DFT results

B3LYP-D4/C-PCM with no outer waters run on WO₃(C₂H₄NO₂)₂²⁻ (aq), distorted octahedral, singlet, ligand bound by 2 amine N and 1 carboxyl O; ligand, in any protonation state: glycinate finished: bond distance d(N–H) for the H with the most positive atomic charge = 1.021 Å, ZPE = 392.9 kJ mol⁻¹, coordination number of W = 6